First-principles data

Nd6Zn5 (space group Immm); r2SCAN; ratio of the second-largest to the largest principal plasma energy: 0.98; flat-surface solar absorptance: 42 %; visible light transmission (VLT) at 10 nm film thickness: 24 %; plasmonic quality factor −ε_1/ε_2 at 633 nm: 0.01; reflectivity at 633 nm: 55 %; absolute reflectance anisotropy between polarizations at 633 nm: 1 points